## AgBO2 (silver metaborate) (Cc)
r2SCAN results
remark: signs depend on the cell's orientation
piezoelectric stress constant (e11): 0.05 C/m²
piezoelectric stress constant (e12): -0.15 C/m²
piezoelectric stress constant (e13): 0.12 C/m²
piezoelectric stress constant (e15): 0.00 C/m²
piezoelectric stress constant (e24): -0.06 C/m²
piezoelectric stress constant (e26): -0.06 C/m²

## ZnMnCr4Se8 (F-43m)
r²SCAN and HSE06 results
remark: signs depend on the cell's orientation
piezoelectric stress constant (e14): 0.03 C/m²